DFT results

Q: What does r2SCAN+rVV10 give for Ce-alloyed polar Pca2₁ Hf0.5Zr0.5O2 with Ce on 6.25% of cation sites (polar-phase (111) in-plane lattice, ε_∥ = -3%, this phase in its lowest-energy epitaxial orientation, single quasirandom Hf15Zr15Ce2O64 supercell) (remark: not checked against measurements)?
A: The pseudocubic lattice parameter, shortest axis is 5.030 Å, the middle pseudocubic lattice parameter is 5.048 Å and the longest cell edge in the pseudocubic setting is 5.194 Å.